Computed values

Compound & Space group & Method & Result \\
\hline
CsFe(SO$_{4}$)$_{2}$ & P-3m1, no. 164 & HSE06 & magnitude of the largest Fe magnetic moment within atomic spheres 4.12 μB \\
Y4SiCBi & Cmcm & r2SCAN & avg. Bader vol. (Y) 17.2 Å³; avg. Bader vol. (Si) 43.1 Å³; avg. Bader vol. (C) 17.9 Å³; avg. Bader vol. (Bi) 46.2 Å³ \\